## tetragonal Ag5InF8 (No. 82)
DFT-HSE06 results
calculated widest gap near the Fermi level: 2.030 eV
calculated gap between filled and empty levels: 2.030 eV

## K2LaRuO6 (Fm-3m), neutral K vacancy, 30-atom cell
DFT-PBEsol results
density of states within about 0.4 eV of the Fermi level: 0.439 states/eV per atom

## Hf3S2SeTe3, neutral selenium antisite on the tellurium site (Se_Te) in a sheet, 36-atom supercell
DFT (LDA) results
ionization potential: 5.03 eV

## SrN (C2/m), C substituting for N (6-fold site), 1 in 16
SevenNet-l3i5 (machine-learned potential) results
substitution energy: 3.45 eV

## hexagonal Y2Pt3Cu (No. 194)
SevenNet-l3i5 (machine-learned potential) results
shear modulus (Hill average): 37.62 GPa
Young's modulus (Hill average): 103.4 GPa
elastic constant C11: 202.4 GPa
elastic constant C12: 110.7 GPa
elastic constant C13: 98.02 GPa
elastic constant C33: 218.1 GPa

## TiPtAu, slab model of the (001) surface, roughly 8 angstroms thick, using the ordered phase's crystallographic axes, outermost gold atoms replaced by zinc
DFT-PBEsol results
density of states within about 0.2 eV of the Fermi level: 0.667 states/eV per atom

## trigonal RuTlTeO6 (No. 149), neutral ruthenium self-interstitial (Ru_i), 27-atom supercell
DFT-r2SCAN results
density of states within about 0.4 eV of the Fermi level: 0.338 states/eV per atom
spin polarisation near the Fermi level: -31.95 %
net spin moment of the cell: 4.344 μB
largest spin moment on one atom: 1.028 μB

## hexagonal gadolinium indate, fluorine dopant on an oxygen site (F_O) (site 4 of 4), substituted fraction x = 1/18
DFT-HSE06 results
remark: doubtful
net spin moment of the cell: 42 μB
largest spin moment on one atom: 6.844 μB

## Fe3Ge (Pm-3m), Cu substituting for Ge, 1 in 8
PBEsol+DMFT results
largest lasting moment of a d shell in the paramagnet: 1.790 μB
largest instantaneous moment of a d shell: 2.331 μB

## hexagonal Mg3Y3PtSi2 (No. 189), (10-10) facet, 18.6 Å thick film
DFT-HSE06 results
density of states within about 0.2 eV of the Fermi level: 0.253 states/eV per atom

## monoclinic tricopper silicide (Cu3Si) (No. 12), zinc dopant on a silicon site (Zn_Si), substituted fraction x = 1/8
DFT-HSE06 results
substitution energy: -0.42 eV

## tetragonal Sr4MnSnO8 (No. 123), nitrogen dopant on an oxygen site (N_O) (next to 1 Sn), substituted fraction x = 1/16
DFT-HSE06 results
remark: not the ground state
net spin moment of the cell: 5 μB
largest spin moment on one atom: 2.853 μB